TaI4 adsorbed on N-terminated ε-TaN(10-11) was studied in r2SCAN+rVV10//rev-vdW-DF2 (remark: the same calculation in rev-vdW-DF2 missed its lab check; some starts fell apart, so it may be short-lived), where its surface binding energy of the adsorbate, E$_{b}$ (negative if bound) equals -5.76 eV and its energy of formation from Ta(s), HI(g) and H$_{2}$(g) equals -8.12 eV.

Within HSE06-D3//r2SCAN+rVV10, InMe3 adsorbed on bare α-Al2O3(0001) (intact molecule, surface coverage 0.73 nm^-2) (remark: not checked against measurements; at best metastable, as a reacted form is lower in r2SCAN+rVV10) is found to have an adsorption energy, negative when adsorption is favourable of -1.26 eV.

Within ωB97M-V//r2SCAN+rVV10, HfCl$_{4}$ adsorbed on aminated monoclinic HfO$_{2}$(001), with 3.8 bridging NH$_{2}$ and 3.8 bridging OH per nm² (intact molecule, surface coverage 0.95 nm^-2) (remark: not checked against measurements; the surface is metastable, as it has a lower form) is found to have an adsorption energy, negative when adsorption is favourable of -2.60 eV.

Within r2SCAN+rVV10, HfCl$_{4}$ adsorbed on the hydroxylated anatase TiO$_{2}$ (001) surface (4.7 terminal OH nm⁻²) (intact molecule, surface coverage 0.78 nm^-2) (remark: not checked against measurements; the real surface's reconstruction is left out) is found to have an adsorption energy, negative when adsorption is favourable of -1.54 eV.

HF adsorbed on CH$_{3}$-terminated Si(111), with one CH$_{3}$ on each top Si atom (intact molecule, surface coverage 0.87 nm^-2) was studied in rev-vdW-DF2//r2SCAN+rVV10 (remark: not checked against measurements), where its adsorption energy, negative when adsorption is favourable equals -0.12 eV.

Within RPBE//rev-vdW-DF2, N$_{2}$ adsorbed on the Rh(111) surface precovered with 7.9 × 10^14 NH/cm² (supercell area of 1.01 nm²) (remark: the same calculation in rev-vdW-DF2 missed its lab check on clean surfaces) is found to have a surface binding energy of the adsorbate, E$_{b}$ (negative if bound) of 0.41 eV and an adsorption energy difference from the bare surface (positive if weaker) of 0.62 eV.

Within rev-vdW-DF2, SiH(NMe2)3 adsorbed on bare Pt(111) (intact molecule, surface coverage 0.94 nm^-2) (remark: the same calculation in r2SCAN+rVV10 missed its lab check; at best metastable, as a reacted form is lower in r2SCAN+rVV10) is found to have an adsorption energy, negative when adsorption is favourable of -1.71 eV.

HNMe2 adsorbed on amorphous SiO2 with 4.1 F per nm² (intact molecule, surface coverage 0.69 nm^-2) was studied in r2SCAN+rVV10 (remark: not checked against measurements; one small patch, and a learned potential made the glass; the surface is metastable, as it has a lower form), where its adsorption energy, negative when adsorption is favourable equals -0.77 eV.

Within optB88-vdW//rev-vdW-DF2, SiO on Si-terminated Mo$_{5}$Si$_{3}$(110) (remark: the same calculation in rev-vdW-DF2 missed its lab check) is found to have a surface binding energy of the adsorbate, E$_{b}$ (negative if bound) of -2.24 eV and a formation energy E$_{f}$ with respect to gaseous H$_{2}$O, SiH$_{4}$ and H$_{2}$ of -1.01 eV.

CF$_{2}$ on bare, buckled-dimer Si$_{0.5}$Ge$_{0.5}$(100) with p(2×2) periodicity (intact molecule, surface coverage 0.82 nm^-2) was studied in ωB97M-V//r2SCAN+rVV10 (remark: the same calculation in r2SCAN+rVV10 missed its lab check; one random arrangement of the alloy), where its adsorption energy, negative when adsorption is favourable equals -1.90 eV.

B$_{2}$H$_{6}$ adsorbed on the β-Si$_{3}$N$_{4}$(0001) surface bearing 6.0 F and 6.0 NH groups per nm² (intact molecule, surface coverage 0.67 nm^-2) was studied in rev-vdW-DF2//r2SCAN+rVV10 (remark: not checked against measurements), where its adsorption energy, negative when adsorption is favourable equals -0.25 eV.

HF on a (2×1)-O overlayer at threefold hollows on W(110), θ_O = 1/2 ML (intact molecule, surface coverage 0.88 nm^-2) was studied in RPA@PBEsol//r2SCAN+rVV10 (remark: not checked against measurements), where its adsorption energy, negative when adsorption is favourable equals -0.18 eV.

CF$_{2}$ on hydroxylated monoclinic ZrO$_{2}$($\bar{1}$11) with 4.5 bridging OH per nm² (intact molecule, surface coverage 0.75 nm^-2) was studied in RPA+rSE@PBEsol//r2SCAN+rVV10 (remark: not checked against measurements; at best metastable, as a reacted form is lower in r2SCAN+rVV10), where its adsorption energy, negative when adsorption is favourable equals -1.37 eV.

Within rev-vdW-DF2, surface-bound NH$_{3}$ on (210)-oriented HfSi (silicon termination, axial lengths b < c < a) (remark: this method missed its lab check) is found to have a surface binding energy of the adsorbate, E$_{b}$ (negative if bound) of -1.31 eV.

pyrrole adsorbed on Ir(111), with a quarter layer of O in fcc hollows (2×2) (coverage 0.98 per nm², intact) was studied in r2SCAN+rVV10 (remark: not checked against measurements; a bond of the surface opens), where its adsorption energy, negative when adsorption is favourable equals -2.23 eV.

Within r2SCAN+rVV10, Sn(NMe2)4 adsorbed on fluorinated β-Ga2O3(010), with 2.9 terminal F and 8.7 bridging F per nm² (intact molecule, surface coverage 0.73 nm^-2) (remark: not checked against measurements; the surface is metastable, as it has a lower form) is found to have an adsorption energy, negative when adsorption is favourable of -3.94 eV.